DFT results

## H-covered Ge(001)-2×1, reaction SiCl2(g) + H* → SiHCl2* (insertion in a surface bond) at a surface Sn atom next to Ge, 2.56 nm² cell
r2SCAN+rVV10 results
bond distance of the new Si-Sn bond in the product state: 2.58 Å
bond distance of the new Si-H bond in the product state: 1.48 Å